formula	symmetry	functional	volume [Å³ per atom]
Pb3TaTi2O9	No. 164	MACE-MPA-0 (machine-learned potential)	13.0
TiFeNiZn	No. 216	PET-OMat-S (machine-learned potential)	12.4